1. formation of RhCl(CO)* and CO* from RhCl(CO)2* on rhodium (211) precovered with CH3 at an areal density of 7.5 × 10¹⁴ cm⁻², cell cross-section 1.07 nm^2: r2SCAN+rVV10//rev-vdW-DF2 (remark: the same calculation in rev-vdW-DF2 missed its lab check on clean surfaces' barriers; the layer rearranges into a higher form than its reference, and a lower one may exist; the slab's lower magnetic state isn't used) activation barrier from the adsorbed reactant 0.48 eV, energy of the transition state relative to the gas-phase reactant -2.12 eV, energy of the transition state less that on the clean surface, both relative to the gas 2.76 eV
2. Ta substituting for Si at the (131) twin boundary in C54 TiSi2, substituting on the most open Si site, one solute atom per 0.73 nm², with a the shortest axis and c the longest: r2SCAN (remark: not checked against measurements) segregation energy from a substitutional site in bulk TiSi2 (negative if bound) -0.46 eV